DFT results

Compound  Symmetry  Functional  Remark  Bulk modulus B0 [GPa]  experiment
Ga₄InCuS₈  P4̄2m, tetragonal  PET-OMAD-S (machine-learned potential)  -  46  -
CaNa₂Cl₄  Cmmm, orthorhombic  PET-OMat-S (machine-learned potential)  -  15  -
GaP  I4mm  PBEsol  -  88  GaP (F-43m): bulk modulus = 88 GPa (293 K)
Ni₇Ag  P4/mmm, tetragonal  EAM (force field)  -  143  -
Gd6As2PSb3  C2/m  MACE-MPA-0 (machine-learned potential)  -  66  -
ZrMo2SiC4  P3m1  HSE06  -  209  -
AgNi₃Co₂  P4/mmm, tetragonal  SevenNet-0 (machine-learned potential)  -  186  -
Co₂NiFeGe₈  Immm, orthorhombic  PBEsol  -  119  -
Bi₂PtSr  Cmmm, orthorhombic  PBEsol  -  53  -
Cu₈Pt₃Ni  P3̄m1, trigonal  EAM (force field)  -  148  -
MoZrSi₂  P2₁/m, monoclinic  PBEsol  -  180  -
NaFeI4  I-4  MACE-MPA-0 (machine-learned potential)  not the ground state; doubtful: it relaxed to a cell whose proportions differ from the given one's by over 8%  5  -
NbW₂Ta₂  C2/m, monoclinic  PBEsol  -  243  -
Al2CO  P-4m2  MACE-MPA-0 (machine-learned potential)  -  174  -
Al₄P₃As  P4̄m2, tetragonal  PET-OMat-S (machine-learned potential)  -  78  -
SnCoCl₄F₂  P1̄, triclinic  SevenNet-0 (machine-learned potential)  -  25  -
Ti₂ZrScSb₂  I4mm, tetragonal  HSE06  -  114  -
Nb3FeRh2  P4/mmm  PET-OMat-S (machine-learned potential)  -  205  -
Cd₄CsAs₃  P4/mmm, tetragonal  r²SCAN  -  30  -
GaNaSe₂  R3̄m, rhombohedral  PBEsol  -  48  -
Rb₂H₂Te  C2/c, monoclinic  PET-OMat-S (machine-learned potential)  -  11  -
Zn₇BeS₅Se₃  P3m1, trigonal  PBEsol  -  75  -
AuNiCa₂N  P4/mmm, tetragonal  HSE06  -  79  -
Ga₂SrSe₂Te₂  Cccm, orthorhombic  PET-OMAD-S (machine-learned potential)  -  28  -